Calculated properties

- Ag4Al3Cu (No. 10): DFT (r2SCAN) density of states within about 0.2 eV of the Fermi level 0.255 states/eV per atom, Young's modulus (Hill average) 98.79 GPa
- Pb (No. 223): rSCAN (remark: doubtful: the k-mesh, or the interpolation on it, may be too coarse) density of states within about 0.2 eV of the Fermi level 0.626 states/eV per atom
- B4PtV3 (No. 47), +3% biaxial strain in the (001) plane, other dimensions held: SOGGA density of states within about 0.2 eV of the Fermi level 0.796 states/eV per atom
- TaTe2 (No. 166): DFT-LDA density of states within about 0.2 eV of the Fermi level 0.662 states/eV per atom
- FeGa3Rh2 (No. 123), on the lattice of FeRh2Al3: vdW-DF-cx density of states within about 0.2 eV of the Fermi level 0.415 states/eV per atom
- In3Ni5 (No. 65), +0.8% biaxial strain in the (010) plane: DFT (r2SCAN) density of states within about 0.2 eV of the Fermi level 0.567 states/eV per atom, energy relative to the unstrained cell 1.025 meV/atom, mean in-plane stress, positive in tension 1.516 GPa
- ZrNbO4 (R-3m): LAK density of states within about 0.2 eV of the Fermi level 1.052 states/eV per atom
- AgCuSn (No. 139): SCAN density of states within about 0.2 eV of the Fermi level 0.306 states/eV per atom
- GeSi7C2 (Cm): DFT (r2SCAN) density of states within about 0.2 eV of the Fermi level 0.025 states/eV per atom
- Ta2Re4Mo (C2/m): optB86b-vdW density of states within about 0.2 eV of the Fermi level 0.733 states/eV per atom
- Al3C4Mo (No. 166): HSE03 density of states within about 0.2 eV of the Fermi level 0.339 states/eV per atom
- MnNiSc2 (No. 123): PBEsol+SOC density of states within about 0.2 eV of the Fermi level 1.084 states/eV per atom, largest spin moment on one atom 3.009 μB, largest orbital moment on one atom, in size 0.017 μB
- GaSbSe2Te (No. 160), at 4 GPa: DFT (r2SCAN) (remark: doubtful: the average over energy may be far from the value at the Fermi level itself, and can even change the other way) density of states within about 0.2 eV of the Fermi level 0.243 states/eV per atom
- La2Zn5Ga3 (P-4m2): DFT (r2SCAN) (remark: doubtful) density of states within about 0.2 eV of the Fermi level 0.326 states/eV per atom
- theta-Al2Cu (I4/mcm), -2.25% uniaxial strain along [100], other dimensions held: DFT-LDA density of states within about 0.2 eV of the Fermi level 0.331 states/eV per atom, energy relative to the unstrained cell 4.549 meV/atom, uniaxial stress, positive in tension -4.710 GPa
- L12 Fe3Ga (Pm-3m): DFT (r2SCAN) density of states within about 0.2 eV of the Fermi level 0.397 states/eV per atom, mean Fermi velocity 3.593 10⁵ m/s, spin polarisation near the Fermi level -40.83 %, largest spin moment on one atom 2.576 μB [observed: Fe3Ga (Fm-3m): ordered moment = 1.5 μB (for Fe, 298 K, site A)]
- InNi4Pt (No. 187): DFT (PBEsol) density of states within about 0.2 eV of the Fermi level 1.468 states/eV per atom, spin polarisation near the Fermi level -30.59 %, largest spin moment on one atom 0.318 μB
- AlIr3 (No. 140), at 15 GPa: DFT-LDA density of states within about 0.2 eV of the Fermi level 0.756 states/eV per atom
- C4Nb2Ti3 (No. 12), -1.2% biaxial strain in the (010) plane: DFT (r2SCAN) density of states within about 0.2 eV of the Fermi level 0.334 states/eV per atom, energy relative to the unstrained cell 5.765 meV/atom, mean in-plane stress, positive in tension -6.541 GPa
- S4Te2Zr3 (No. 156): r2SCAN+D3(BJ) density of states within about 0.2 eV of the Fermi level 0.205 states/eV per atom
- Ga3Ru2Ti3 (No. 189): MS1 density of states within about 0.2 eV of the Fermi level 0.664 states/eV per atom
- Fe2LaSn (No. 194): hybrid DFT (HSE06) density of states within about 0.2 eV of the Fermi level 0.354 states/eV per atom, spin polarisation near the Fermi level -37.29 %, largest spin moment on one atom 2.827 μB
- BrNiO (No. 59), on the lattice of TiOBr: hybrid DFT (HSE06) density of states within about 0.2 eV of the Fermi level 0.290 states/eV per atom, spin polarisation near the Fermi level 100 %, largest spin moment on one atom 1.362 μB
- Co4Mo3Sn2 (No. 164), +2.25% shear strain between [1-100] and [0001]: DFT (r2SCAN) density of states within about 0.2 eV of the Fermi level 0.569 states/eV per atom, spin polarisation near the Fermi level 26.62 %, largest spin moment on one atom 1.672 μB, energy relative to the unstrained cell 1.617 meV/atom, shear stress 1.609 GPa